{"compound": "calcite-type VBO3", "space_group": "R-3c", "method": "r2SCAN+U", "effective density of valence states at 300 K [per cm³]": 1e+21, "distance to the next valence band of its spin [eV]": 0.00, "distance to the valence top of the other spin [eV]": 1.86}
{"compound": "Al2Co2Si", "space_group": "P-3m1", "method": "r2SCAN", "mean Bader basin volume (Co) [Å³]": 18.4, "mean Bader basin volume (Al) [Å³]": 6.5, "mean Bader basin volume (Si) [Å³]": 13.5}
{"compound": "Br2FrTl", "space_group": "R-3m", "method": "HSE06", "calculated least direct gap [eV]": 4.14, "calculated band gap with spin-orbit coupling [eV]": 3.66, "calculated least direct gap with spin-orbit coupling [eV]": 3.91}
{"compound": "Ca2CuInRh", "space_group": "Imm2", "method": "r2SCAN", "bulk modulus [GPa]": 63}